AgCoOS (R3m); PBE; enthalpy of formation -0.35 eV per atom